Simulation summary

According to vdW-DF2, Cp2Ru on the bare (110) surface of RuAl (coverage 1.00 per nm², intact) (remark: partly dissociated, with a bond stretched by over 18%; at best metastable, as a reacted form is lower in r2SCAN+rVV10) has a shortest bond from adsorbate Ru to surface Ru of 2.52 Å.
According to CCSD(T)//ωB97X-D3(BJ), the gas-phase dissociation GeCl2(PMe3) → GeCl(PMe3) + Cl (remark: not checked against measurements) has a bond dissociation energy at 0 K of 3.95 eV.
According to RPBE, TaAl3 (I4/mmm) (D022 structure, under a constant hydrostatic pressure of 8 GPa, in shear on (001) along [010], other stresses relaxed, stress and strain counted from the hydrostatic state) (remark: not checked against measurements; in r2SCAN an instability sets in before the peak) has an ideal shear strength (first peak of the true stress) of 20.0 GPa and an engineering shear strain at the peak stress of 28 %.
According to PBEsol on r2SCAN geometries, an extra Zr atom in amorphous HfO2 (charge +4, mean over cells) (remark: not checked against measurements; a learned potential made the glass; a saddle is unconfirmed; a lower path may be missing) has a barrier to migrate 10 Å from its lowest site of 5.40 eV.
According to ωB97M-V/C-PCM//B3LYP-D4, the aqueous cleavage of the Si-O bond of Si(C2H5)(CH3)2-OSiH3 (a cluster model of a silylated oxide or low-k film) by HF (3 further explicit waters, etchant at 1 mol/L, direct path with no adduct) (remark: this method missed its lab check) has a Gibbs energy barrier at 25 °C (largest rise from the reactants or any minimum reached first) of 119.5 kJ/mol and a log10 of the Eyring rate per bond in s⁻¹ (25 °C, 1 mol/L of etchant) of -8.1.
According to r2SCAN+rVV10//rev-vdW-DF2, the reaction Ni(CH2CHCH2)2(g) + 2 Si2H6(g) → NiSi2(s) + 2 SiH3CH2CHCH2(g) + 3 H2(g) (remark: this method missed its lab check, putting depositions too far uphill) has an electronic reaction energy of -2.95 eV, a reaction free energy with each gas at 1 bar (200 °C) of -4.03 eV, a reaction free energy with each gas at 1 bar (300 °C) of -4.24 eV and a reaction free energy with each gas at 1 bar (400 °C) of -4.46 eV.
According to r2SCAN+rVV10, V_O near the a-La2O3/a-SiO2 interface (1.2 Å into the amorphous SiO2 from interface 1, total charge 0, reaction: Si-Si + H2O → Si-OH + H-Si) (remark: one path at one site in one model; not checked against measurements) has an energy of the final state relative to the neutral site alone and H2O in the gas of -1.96 eV.
According to RPBE//r2SCAN+rVV10, the etch step (*Si)(*SiH)2Si• + CF3I(g) → (*Si)(*SiH)2SiI + CF3(g) (the dangling bond taking I from CF3I) on (110) surface of silicon with every outermost atom terminated by a single hydrogen atom (1.25 nm² cell) (remark: not checked against measurements) has an adsorption energy before reaction (negative if bound) of 0.13 eV, a reaction energy (from the separated reactants to the separated products) of -0.23 eV, a reaction energy (from the separated reactants to the adsorbed products, before desorption) of -0.17 eV and a desorption energy of the gaseous product of -0.07 eV.
According to LC-ωPBE-D3(BJ)/SMD//B3LYP-D4, the Ge(OH)F2-GeH3 + HF reaction in water (Ge-Ge cleavage, Ge cluster model) (3 further explicit waters, etchant at 1 mol/L, associative path) (remark: this method missed its lab check; the change with temperature is unreliable; ωB97M-V's barriers for Ge and SiGe are far above those from measured etch rates) has a log10 of the Eyring rate per bond in s⁻¹ (80 °C, 1 mol/L of etchant) of -18.6.
According to r2SCAN+rVV10, an N atom (bonded to N, and to Co of the surface) of intact adsorbed N2 on bare (0001)-oriented cobalt surface (coverage 1.19 per nm²) has a bond length N-N of 1.11 Å, a bond length N-Co (to the surface) of 1.84 Å and a height above the adsorbate-free surface's top heavy atom of 2.0 Å.
According to PBEsol ΔSCF on r2SCAN+rVV10 geometries, an N atom (in a molecule with no bond to the surface; bonded to 2 H and N; accepting an H bond from O) of intact adsorbed tBuNHNH2 on α-cristobalite SiO2(101) with 4.9 single silanols per nm² (coverage 0.61 per nm²) (remark: not checked against measurements) has a core-level N 1s binding-energy shift (relative to N bonded to 2 H and N in gaseous tBuNHNH2) of 0.71 eV.
At the HSE06 + transition-state theory with a kT/h prefactor level, an O vacancy near the interface of amorphous Al2O3 on β-Ga2O3(-201) (5.0 Å into the amorphous Al2O3 from interface 1, total charge +2, reaction: H in the O vacancy + H on a nearby anion → the vacancy + H2) (remark: one path at one site in one model; not checked against measurements) shows a log10 of the zero-point-corrected forward rate per second (at 125 °C) of 10.0, a log10 of the zero-point-corrected forward rate per second (at 400 °C) of 11.4, a log10 of the zero-point-corrected reverse rate per second (at 125 °C) of -3.2 and a log10 of the zero-point-corrected reverse rate per second (at 400 °C) of 3.6.
According to ωB97X-D3(BJ), the transition state of the gas-phase protolysis MnCp2 + CH3CH2OH → Mn(CH3CH2O)Cp + CpH (sextet path) has a H-C distance (forming bond) of 1.30 Å and a H-C Mayer bond order (forming bond) of 0.57.
According to optB88-vdW//rev-vdW-DF2, SiHCl2 adsorbed on Si-terminated tetragonal WSi2(112) precovered with 12.9 O per nm² (1.24 nm² cell) (remark: the same calculation in rev-vdW-DF2 missed its lab check on clean surfaces; the surface itself rearranges; may include a further rebuilding of the surface) has a formation energy (against HCl(g), SiH4(g) and H2(g)) of -2.22 eV.
At the transition-state theory with Eckart tunneling on ωB97M-V//ωB97X-D3(BJ) level, the gas-phase oxygen atom transfer reaction CuI + N2O → CuOI + N2 (remark: this method missed its lab check on rates; spin-contaminated; a lower saddle may exist; needs a change of spin, so may be far slower; a far lower saddle may exist) shows a log10 of the rate constant in cm³ molecule⁻¹ s⁻¹ (100 °C, singlet path, high-pressure limit) of -28.3, a log10 of the rate constant in cm³ molecule⁻¹ s⁻¹ (200 °C, singlet path, high-pressure limit) of -24.8, a log10 of the rate constant in cm³ molecule⁻¹ s⁻¹ (300 °C, singlet path, high-pressure limit) of -22.6 and a log10 of the rate constant in cm³ molecule⁻¹ s⁻¹ (400 °C, singlet path, high-pressure limit) of -21.0.
At the HSE06 level, a Si dangling bond (backed by one Ge, one O and one Si) near the interface of HfO2/SiO2 on Si0.5Ge0.5(001) strained to Si (0.4 Å into the Si0.5Ge0.5 from interface 4, the lower (001) face of Si0.5Ge0.5 against SiO2, total charge 0, reaction: among the atoms of Si• + HF, a step that breaks Hf-F and forms Si-F) (remark: one path at one site in one model; a more direct path may be much lower; the reactants have a lower arrangement; not checked against measurements) shows a forward barrier of 1.59 eV.
According to PBE0-D3(BJ)/SMD//B3LYP-D4, the Ti–O bond-breaking step in the wet etching of TiO2 (modeled by the Ti(OH)3-OTi(OH)3 cluster) by CH3COOH(aq) (3 further explicit waters, etchant at 1 mol/L, a path on which the metal first binds the new group) (remark: this method missed its lab check; includes the metal's uptake of water; the metal may hold too few waters; forms with a further bridge, which can be much lower, were left out) has a Gibbs energy of the reactant complex relative to the separated reactants (25 °C) of 5.7 kJ/mol, a Gibbs energy of the first transition state relative to the separated reactants (Ti-O forms, 25 °C) of 21.0 kJ/mol, a Gibbs energy of the first intermediate relative to the separated reactants (with the bond whole and a new group other than water on the metal, 25 °C) of -5.1 kJ/mol, a Gibbs energy of the second transition state relative to the separated reactants (H transfer, 25 °C) of 6.9 kJ/mol, a Gibbs energy of the second intermediate relative to the separated reactants (with the bond whole and a new group other than water on the metal, 25 °C) of 13.3 kJ/mol and a Gibbs energy of the product complex relative to the separated reactants (25 °C) of 39.5 kJ/mol.
According to r2SCAN+rVV10, the reaction Ga* + Al(C2H5)3(g) → [1 Al in Ga's place]* + Ga(C2H5)3(g) at a top Ga atom (originally bonded to 3 O) on Ga2O3(010) (β phase, bare surface) (1.37 nm² cell) (remark: not checked against measurements; the surface is metastable, as it has a lower form) has a reaction energy of the conversion of -2.40 eV.
According to transition-state theory on HSE06-D3(BJ)//r2SCAN+rVV10, the etch step (*Ge)2(*GeI)GeI + HCl(g) → (*Ge)2GeICl + *GeHI (HCl breaking the Ge-Ge dimer bond) on germanium (100) surface in the 2×1 reconstruction with one iodine atom at each end of every dimer (1.28 nm² cell) (remark: r2SCAN+rVV10 missed its lab check on barriers) has a log10 of the rate of crossing the barrier in s⁻¹ (from the gas at 1 Torr, per free site, 25 °C) of -31.9, a log10 of the rate of crossing the barrier in s⁻¹ (from the gas at 1 Torr, per free site, 250 °C) of -17.1, a log10 of the rate of crossing the barrier in s⁻¹ (from the gas at 1 Torr, per free site, 600 °C) of -9.0, a log10 of the rate constant of crossing the barrier in s⁻¹ (from the adsorbed state, 25 °C) of -27.2 and a log10 of the rate constant of crossing the barrier in s⁻¹ (from the adsorbed state, 250 °C) of -11.0.
According to harmonic transition-state theory on optB88-vdW//rev-vdW-DF2, the step in which adsorbed Rh(CH2CHCH2)3 and adsorbed O react to give adsorbed Rh(CH2CHCH2)2(CH2CHCH) and adsorbed OH on Rh(100) (remark: the same calculation in rev-vdW-DF2 missed its lab check on barriers; a bond is so stretched that an adsorbate may be little more than its pieces; the barrier may be far too high, as the path may not begin at the reactant's lowest pose) has a log10 of the forward rate constant in s⁻¹ (200 °C, per site at unit coverages) of 3.5, a log10 of the forward rate constant in s⁻¹ (300 °C, per site at unit coverages) of 5.0, a log10 of the forward rate constant in s⁻¹ (400 °C, per site at unit coverages) of 6.1 and a log10 of the backward rate constant in s⁻¹ (300 °C, per site at unit coverages) of 0.9.
According to HSE06, Ga incorporated on the Si sublattice neighboring a C-on-Si antisite in 4H-SiC (in its lowest form at each charge) (remark: not checked against measurements) has a change in formation energy at a hydrostatic volume change of -1.5% (charge -1, Fermi level at the valence band top) of -126 meV, a change in formation energy at a hydrostatic volume change of +1.5% (charge -1, Fermi level at the valence band top) of 120 meV, a change in formation energy at -2% biaxial strain in the (001) plane (charge -1, Fermi level at the valence band top) of -425 meV, a change in formation energy at +2% biaxial strain in the (001) plane (charge -1, Fermi level at the valence band top) of 190 meV, a change in formation energy at -1% strain under uniaxial stress along [100] in the most favourable orientation (charge -1, Fermi level at the valence band top) of -134 meV and a change in formation energy at +1% strain under uniaxial stress along [100] in the most favourable orientation (charge -1, Fermi level at the valence band top) of 20 meV.
According to HSE06 on r2SCAN geometries, a Zn atom (bonded to 4 O; 3.00 Å from the defect) at interstitial H (charge -1; as H on metal; nearest metals Zn at 1.6 Å, Zn at 1.7 Å, In at 3.0 Å, Zn at 3.0 Å and In at 3.1 Å) in amorphous indium-zinc oxide (1:3 In:Zn) (remark: such values missed their lab check; a learned potential made the glass; the structure isn't a minimum in HSE06; usually not the lowest form at this charge) has a quadrupole coupling C_Q of ⁶⁷Zn of 20.6 MHz.
At the ωB97M-V//ωB97X-D3(BJ) level, the gas-phase ligand-exchange reaction AlH2(CH3) + BH3 → AlH3 + BH2CH3 (remark: not checked against measurements) shows a reaction enthalpy at 298 K of -11.7 kJ/mol, a Gibbs energy of reaction at 100 °C and 1 bar of -10.6 kJ/mol, a Gibbs energy of reaction at 200 °C and 1 bar of -10.5 kJ/mol, a Gibbs energy of reaction at 300 °C and 1 bar of -10.5 kJ/mol and a Gibbs energy of reaction at 400 °C and 1 bar of -10.5 kJ/mol.
According to LAK on r2SCAN geometries, an In atom (bonded to 6 O at 2.10 to 2.25 Å) in amorphous oxide with a metal composition of In:Ga:Zn = 2:1:3 (defect-free, quenched sample 5) (remark: such values missed their lab check, which had only other elements; a learned potential made the glass) has a quadrupole coupling C_Q of ¹¹⁵In of 123 MHz.